Task: estimate the rev-vdW-DF2 on r²SCAN+rVV10 geometries result for one Ca atom on suspended single-layer 1H-MoSe₂ with one O substituting for Se on the upper side (remark: the same calculation in r2SCAN+rVV10 missed its lab check).
Answer: adsorption energy at the most stable site, relative to the isolated atom (positive = bound) 2.15 eV, energy of the transition state for crossing the sheet, with the free atom as zero 2.16 eV, relative energy of the deepest site (zero: adatom on pristine sheet) -1.13 eV and transition-state energy for passing through the sheet, relative to an adatom on the pristine sheet 3.18 eV